Calculated properties

baddeleyite (ZrO$_2$), point defect $\mathrm{Cr_{Zr}}$, charge +1, spin 1/2, about C1 symmetry, nucleus: Cr with 6 O at 1.62 to 2.28 Å, part of the defect and with the most spin
functional: r2SCAN on HSE06 geometries
remark: transition-metal guests' couplings missed their lab check; the orbital term is left out, and may be large; in a test radical the isotropic part was over 25% off the all-electron value
chromium-53 anisotropic hyperfine coupling T (A∥ = a$_{iso}$ + 2T): 25.3 MHz